| compound | symmetry | functional | result |
|---|---|---|---|
| Ca$_{3}$AsCl$_{3}$ | Pm$\bar{3}$m | r2SCAN+rVV10 | pressure coefficient of the mean refractive index 13.67 10⁻³ per GPa; stress-optical constant C$_{max}$ 15.5 per TPa; largest longitudinal-mode acousto-optic figure of merit 8.43 10⁻¹⁵ s³/kg |
| SrCaSi2P4 | I-4 | r2SCAN+rVV10 | pressure coefficient of the mean refractive index 20.63 10⁻³ per GPa; largest longitudinal-mode acousto-optic figure of merit 48.38 10⁻¹⁵ s³/kg; maximum Brillouin figure of merit n⁷p²/(ρv) 2933.4 10⁻⁹ m² s/kg |